{"compound": "trigonal W2Mo2SeTe7", "space_group": "P3m1, trigonal", "method": "LDA", "electron effective mass m* [m_0]": 0.55}